Simulation summary

Crystal, System, Theory, Remark, Result
CH2N adsorbed on Mo(110), -, rev-vdW-DF2, -, "shortest interfacial C–Mo bond, adsorbate C to surface Mo 2.27 angstrom; shortest interfacial N–Mo bond, adsorbate N to surface Mo 2.04 angstrom; longest C-H bond length in the adsorbate 1.10 angstrom; r(C–N) within the adsorbate 1.38 angstrom"
gaseous ZrCl(OH)⁺, "doublet, cation of: chloro(hydroxo)zirconium", ωB97X-D3(BJ), -, Hirshfeld charge q(Zr) 1.13 e; Hirshfeld charge q(Cl) -0.07 e; Hirshfeld charge on the hydroxyl group -0.06 e; Hirshfeld spin density on Zr 0.98; Hirshfeld spin density on Cl 0.01; Hirshfeld ρs(OH ligand) 0.01
β-Si3N4(0001) with 6.0 OH and 6.0 NH per nm², "reaction O-H* + Hf(MeCp)2Me2 → O-Hf(MeCp)Me2* + MeCpH (Hf(MeCp)2Me2 = dimethylbis(methylcyclopentadienyl)hafnium), 1.50 nm² cell", r2SCAN+rVV10, the slab has a lower form, "d_Hf-O (new bond, product state) 1.97 angstrom"
(110) face of silicon whose topmost atoms each carry a single hydrogen atom, "Mo atom (in ClMoO2; bonded to 2 O and Cl, and to Si of the surface) of the adsorbed product of the step Si-H* + MoO2Cl2 → Si-MoO2Cl* + HCl, θ = 0.80 nm⁻²", r2SCAN on r2SCAN+rVV10 geometries, the product may have lower forms, ground-state partial charge on Mo from Bader analysis 2.03 e